At the HSE06 (relaxed in HSE06) level, substitutional F at the O site in amorphous InGaZnO4 quenched at 270 K/ps (originally four-coordinate O site, 1.88 Å to Ga, 2.08 Å to In, 2.28 Å to Zn, 2.36 Å to In, Fermi level at the bottom of the conduction band, ½F2 and ½O2 as references) (remark: a learned potential made the glass; not checked against measurements; one site in one model; includes a lasting rearrangement of the glass) shows a formation energy (charge -1) of 0.09 eV.

At the RPBE//rev-vdW-DF2 level, single-atom B adsorbate on the Ru(10-11) facet (remark: the same calculation in rev-vdW-DF2 missed its lab check) shows a formation energy (against BH3(g) and H2(g)) of -1.93 eV.

According to RPBE//rev-vdW-DF2, cyclo[C(CC)CHCHCHCHCH] adsorbed on Mo(111) (remark: the same calculation in rev-vdW-DF2 missed its lab check) has a formation energy (against CH4(g) and H2(g)) of 9.48 eV.